DFT results

amorphous SiO2 film surface with an areal OH density of 4.1/nm², reaction O-H* + Hf(OtBu)4 → O-Hf(OtBu)3* + tBuOH (Hf(OtBu)4 = tetrakis(tert-butoxo)hafnium) at a full inhibitor layer of butylphosphonic acid (bound by BuPO3H2 + OH* → PC4H10O3* + H2O; 3.4 per nm²), less one molecule per cell,, at a gas pressure of 10 Pa, in a 1.45 nm² simulation cell by transition-state theory on ωB97M-V//r²SCAN+rVV10 (remark: not checked against measurements; from a constrained structure, not a true saddle; one patch of a glass that a learned potential made; the slab has a lower form; with estimated vibrations) -> log10 of the first-order rate constant for reaction of the adsorbed species, in s⁻¹, at 250 °C -4.3